Task: estimate the DFT-HSE06 result for Zr6O3N (#146) (remark: doubtful: it includes the strain energy of another functional's geometry).
Answer: ΔEf -2.1 eV per atom

Q: What does DFT-PBEsol give for the (11-20) surface of RuIr2Si2 (#164) (11.9 Å thick film)?
A: The average DOS within approximately ±0.2 eV of the Fermi level is 0.734 states/eV per atom.

Q: What does r2SCAN+D3(BJ) give for Ti2NbGe2 (#127)?
A: The volume per atom is 16 Å³ per atom.

Q: What does DFT-r2SCAN give for a neutral platinum antisite on the molybdenum site (PtMo) in MoPt3 (#123) (simulation box of 36 atoms)?
A: The average DOS within approximately ±0.4 eV of the Fermi level is 0.793 states/eV per atom.

Q: What does DFT-PBEsol give for zinc at the lithium position (ZnLi) in LiScTi2O6 (#26) (substituted fraction x = 1/4)?
A: The substitution energy is 2.8 eV.

Task: estimate the MS1 result for Mg15ReC24 (#8) (remark: doubtful: the moment doesn't fit the electron count, so bands are partly filled on this k-mesh).
Answer: maximum site-projected spin moment 0.366 Bohr magnetons

Q: What does GAM give for AgAlSeS (#24) (remark: doubtful: the cell is unstable against strain in DFT)?
A: The bulk modulus K is 47 GPa.

Task: estimate the r2SCAN+D3(BJ) result for Nb substituting for Hf (site 3 of 4) in Hf4SSe7 (Pm) (1 in 8) (remark: doubtful).
Answer: total spin moment per cell 1 Bohr magnetons and maximum site-projected spin moment 0.645 Bohr magnetons

Task: estimate the DFT-HSE06 result for a neutral vacancy on the cobalt sublattice (VCo) (next to 6 Al, 6 Co and 2 Ge) in Co4Al3Ge (#47) (simulation box of 32 atoms).
Answer: average DOS within approximately ±0.4 eV of the Fermi level 0.263 states/eV per atom, DOS spin polarization near EF 7.07 %, total spin moment per cell 10.44 Bohr magnetons and maximum site-projected spin moment 1.055 Bohr magnetons

Task: estimate the DFT-HSE06 result for the (100) surface of ScAgAs2 (#129) (9.6 Å thick film).
Answer: average DOS within approximately ±0.2 eV of the Fermi level 0.196 states/eV per atom

Q: What does PET-OMat-S (machine-learned potential) give for the (101) surface of Sc3Pt2In (#123) (12.6 Å thick film)?
A: The γ_surf is 1.3 J/m^2.

Task: estimate the DFT-PBEsol result for the (10-11) surface of SrMn2F6 (P-31m) (10.5 Å film) (remark: doubtful: the result may have an error that comes from the set-up or the analysis).
Answer: maximum site-projected spin moment 4.329 Bohr magnetons

Task: estimate the MACE-MPA-0 (machine-learned potential) result for ruthenium at the iridium position (RuIr) (site 2 of 3) in MgLa2Ir4Si3 (#21) (substituted fraction x = 1/12).
Answer: substitution energy 0.4 eV

Q: What does DFT-PBEsol give for a neutral vacancy on the titanium sublattice (VTi) (next to 1 Al, 12 Mn and 3 Ti) in Ti3Mn8Al (#156) (simulation box of 36 atoms)?
A: The average DOS within approximately ±0.4 eV of the Fermi level is 1.137 states/eV per atom.

Task: estimate the DFT-PBEsol result for a neutral native titanium interstitial (Ti_i) in MgZr2Ti (#123) (simulation box of 36 atoms).
Answer: average DOS within approximately ±0.4 eV of the Fermi level 0.960 states/eV per atom

Task: estimate the optB88-vdW result for selenium at the nitrogen position (SeN) in anti-NiAs-type niobium nitride (substituted fraction x = 1/18) (remark: doubtful: it includes the strain energy of another functional's geometry).
Answer: substitution energy 5.5 eV